## Ir2InB2 (space group Fddd)
r2SCAN results
volume per atom: 13.8 Å3/atom